Calculated properties

Ir3Sn7 (Im-3m), Ni substituting for Ir, 1 in 12 by HSE06 -> substitutional energy 1.56 eV